DFT results

hexagonal Cu<sub>3</sub>Sb (copper(I) antimonide) (P6<sub>3</sub>/mmc, hexagonal) | r2SCAN | density 8.90 g/cm^3 | formation energy with respect to competing phases 89 meV per atom | E<sub>coh</sub> 3.47 eV atom⁻¹ | DOS(E<sub>F</sub>) 0.24 per eV per atom
orthorhombic SrO<sub>2</sub> (strontium dioxide) (Immm, orthorhombic) | HSE06 | computed energy gap 4.21 eV
tetragonal Ba<sub>3</sub>AlO<sub>4</sub>F (I4/mcm, tetragonal) | r2SCAN | magnetic moment 0.00 μ_B/atom
tetragonal Li<sub>4</sub>Mg<sub>2</sub>AlSi (P-4m2, tetragonal) | r2SCAN | magnetic moment 0.00 μ_B/atom
cubic NdIrTe (F-43m, cubic), temperature: 300 | Boltzmann equation in PET-OMat, on a structure that the potential relaxed and DFT didn't | avg. phonon linewidth/frequency (300 K, BTE, ML potential) 19.76 %
Tb5YN4 (P-3m1) | PBEsol | density 8.61 g/cm^3 | formation energy with respect to competing phases 35 meV per atom | DOS(E<sub>F</sub>) 0.45 per eV per atom
tetragonal BeNiO<sub>2</sub> (P4<sub>2</sub>/mmc, tetragonal), temperature: 300, grain: 20 | r2SCAN | lattice thermal conductivity along the most conductive direction at room temperature (BTE, r2SCAN) 156.41 W m⁻¹ K⁻¹ | Tr(κ<sub>L</sub>)/3 of the isotopically pure material at room temperature (BTE, r2SCAN functional) 154.73 W m⁻¹ K⁻¹ | τ<sub>4ph</sub>⁻¹/τ<sub>tot</sub>⁻¹ for heat-carrying modes (r2SCAN-BTE, T = 300 K) 3.1 % | thermal-conductivity-weighted median phonon mean free path at room temperature from r2SCAN BTE calculations 129.4 nm | a-axis lattice thermal conductivity at room temperature (r2SCAN, phonon BTE) 156.41 W m⁻¹ K⁻¹ | κ<sub>ph</sub>(300 K) parallel to b from the Peierls–Boltzmann equation at the r²SCAN level 156.41 W m⁻¹ K⁻¹
rhombohedral RhBO<sub>3</sub> (R-3c, rhombohedral) | HSE06 | magnetic moment 0.00 μ_B/atom
tetragonal AgGaGeSiP<sub>4</sub> (121) (I-4, tetragonal) | r²SCAN+rVV10 | surface energy σ 0.97 J m-2
orthorhombic Mn<sub>2</sub>PdO<sub>6</sub> (Pnma, orthorhombic) | r²SCAN+U | magnetic moment 0.00 μ_B/atom
orthorhombic Mn<sub>2</sub>CoSn (Imm2, orthorhombic) | r2SCAN | mean atomic volume 15.1 Å³/atom
rhombohedral MgHfO<sub>3</sub> (magnesium hafnate) (R3c, rhombohedral) | r2SCAN | shear modulus 98 GPa | Young's modulus E 247 GPa